Bi2FeZr6 [P-62m, No. 189], elements: metals
functional: LDA
formation energy E_f of the most favorable swap defect between two different elements: 1.68 eV

Ca2Pd2Ga [Fdd2]
functional: r²SCAN
E_f: -0.79 eV atom⁻¹

ilmenite-type MnO3Sn
functional: r2SCAN+U+rVV10
shear modulus of elasticity: 58 GPa
E-modulus: 156 GPa

Cd16Hg15O16RuSe16 [P1, No. 1]
functional: HSE
computed band gap: 0.00 eV

AlNY3 [Pm-3m, No. 221]
functional: r2SCAN+rVV10
E_f: -1.09 eV atom⁻¹

CoFeMn2 [F-43m, No. 216]
functional: the study of a magnetic slab (r2SCAN)
computed insulating-spin-channel gap at the slab surface: 0.00 eV

AgGe16O48Sn7(2 0 -1) surface [C2, No. 5]
functional: r²SCAN
surface energy per unit area: 0.93 J/m2

As4Fe3Mg3O16(1 0 0) surface [P2_1/c, No. 14]
functional: r2SCAN+U
H adsorption energy at an anion site: -0.65 eV